- Mo2VN3 (P-3m1), external pressure of 1.5 GPa: PBEsol density of states within about 0.2 eV of the Fermi energy 0.686 states/eV per atom
- BAlAsSb (Pmm2): PBE density of states within about 0.2 eV of the Fermi energy 0.064 states/eV per atom
- SrAg2Sn2 (I4/mmm): r2SCAN density of states within about 0.2 eV of the Fermi energy 0.295 states/eV per atom
- alpha-manganese sulfide (Fm-3m), (001) plane strained biaxially by +2.4%, remaining dimensions unchanged: revPBE (remark: not the ground state) density of states within about 0.2 eV of the Fermi energy 0.430 states/eV per atom, average Fermi velocity 4.876 10⁵ m/s, spin polarization near EF 14.32 %, largest single-site spin moment (m_max) 4.277 μB; vs lab value: unstrained MnS (α, Fm-3m): ordered moment 5 μB (for Mn, 4.2 K)
- Ta2CN (P3m1), biaxially strained by -1% in the (0001) plane: optB86b-vdW density of states within about 0.2 eV of the Fermi energy 0.570 states/eV per atom, average Fermi velocity 3.527 10⁵ m/s
- Li3In (Fm-3m), on the lattice of Li3Cd: WC density of states within about 0.2 eV of the Fermi energy 0.392 states/eV per atom, average Fermi velocity 8.546 10⁵ m/s
- Th2Ag (I4/mcm): r2SCAN density of states within about 0.2 eV of the Fermi energy 1.198 states/eV per atom
- alpha-tungsten disilicide, biaxially strained by -1% in the (001) plane: PBE density of states within about 0.2 eV of the Fermi energy 0.094 states/eV per atom, strain energy 4.710 meV per atom, average in-plane stress (tensile positive) -5.287 GPa
- B20 NiSi (P213), +2% uniaxial strain along [001], other dimensions held: vdW-DF-cx density of states within about 0.2 eV of the Fermi energy 0.340 states/eV per atom
- L12 Fe3Pt (Pm-3m), biaxially strained by +2.4% in the (001) plane: PBE density of states within about 0.2 eV of the Fermi energy 1.083 states/eV per atom, average Fermi velocity 3.153 10⁵ m/s, spin polarization near EF -52.89 %, largest single-site spin moment (m_max) 2.728 μB; vs lab value: unstrained Fe3Pt (Cu3Au type, Pm-3m): ordered moment 2.7 μB (for Fe, 4.2 K, atomically ordered)
- KFeSe2 (C2/c), biaxially strained by -3% in the (001) plane: PBE (remark: not the ground state) density of states within about 0.2 eV of the Fermi energy 0.436 states/eV per atom, spin polarization near EF 41.61 %, largest single-site spin moment (m_max) 2.437 μB, strain energy 5.932 meV per atom, average in-plane stress (tensile positive) -1.144 GPa; vs lab value: unstrained KFeSe2 (C2/c): ordered moment 3 μB (for Fe, moment perpendicular to chain)
- AlPTe4 (I222): r²SCAN+D3(BJ) (remark: doubtful) density of states within about 0.2 eV of the Fermi energy 0.230 states/eV per atom
- VNbCN (P4/mmm), biaxially strained by +2.4% in the (001) plane: PBE density of states within about 0.2 eV of the Fermi energy 0.648 states/eV per atom, average Fermi velocity 4.841 10⁵ m/s, strain energy 24.34 meV per atom, average in-plane stress (tensile positive) 15.36 GPa
- Ca2Au2Pb (P4/mbm), -1% axial strain in the [110] direction: r2SCAN density of states within about 0.2 eV of the Fermi energy 0.371 states/eV per atom, tension-positive uniaxial stress -0.680 GPa
- hafnium carbide (HfC) (P63/mmc): PBEsol density of states within about 0.2 eV of the Fermi energy 0.091 states/eV per atom
- MnPdPtCo (P4mm): TPSS density of states within about 0.2 eV of the Fermi energy 1.154 states/eV per atom, average Fermi velocity 2.778 10⁵ m/s, spin polarization near EF -5.12 %, largest single-site spin moment (m_max) 3.182 μB
- SrScIr4 (F-43m), biaxially strained by +1.5% in the (001) plane: PBE density of states within about 0.2 eV of the Fermi energy 0.863 states/eV per atom
- ordered Mo3Al0.5In0.5 (Pm-3): PBEsol density of states within about 0.2 eV of the Fermi energy 0.510 states/eV per atom
- lutetium (Lu) (P63/mmc): vdW-DF2 density of states within about 0.2 eV of the Fermi energy 1.782 states/eV per atom, average Fermi velocity 2.837 10⁵ m/s
- Co3Ni3Cd2N2 (Pmmm), +3% axial strain in the [100] direction: PBE density of states within about 0.2 eV of the Fermi energy 0.844 states/eV per atom, spin polarization near EF -52.25 %, largest single-site spin moment (m_max) 1.115 μB
- B2 ScAg (Pm-3m): revPBE density of states within about 0.2 eV of the Fermi energy 0.830 states/eV per atom, average Fermi velocity 4.484 10⁵ m/s, free-carrier plasma energy averaged over all directions 5.013 eV, mean ρ0 × λ over crystal directions 10.27 10⁻¹⁶ Ω m²
- V2CSi (R-3m): PW91 density of states within about 0.2 eV of the Fermi energy 0.971 states/eV per atom, average Fermi velocity 2.856 10⁵ m/s
- orthorhombic chromium monoboride, +2% axial strain in the [010] direction: r²SCAN+rVV10 density of states within about 0.2 eV of the Fermi energy 0.617 states/eV per atom, average Fermi velocity 3.559 10⁵ m/s, strain energy 5.588 meV per atom, tension-positive uniaxial stress 10.70 GPa
- TiNbN2 (P-6m2), lattice fixed to that of HfNbN2: PBE density of states within about 0.2 eV of the Fermi energy 0.533 states/eV per atom, average Fermi velocity 3.171 10⁵ m/s